{"formula": "rhombohedral Na2MnCl6", "sg": "R-3", "xc": "r²SCAN+U+rVV10", "mean Bader basin volume (Na) [Å³]": 9.6, "mean Bader basin volume (Mn) [Å³]": 8.4, "mean Bader basin volume (Cl) [Å³]": 29.4}
{"formula": "tetragonal CoNi2Pt9", "sg": "P4/mmm", "xc": "r2SCAN meta-GGA", "mean Bader basin volume (Co) [Å³]": 9.6, "mean Bader basin volume (Ni) [Å³]": 9.9, "mean Bader basin volume (Pt) [Å³]": 15.9}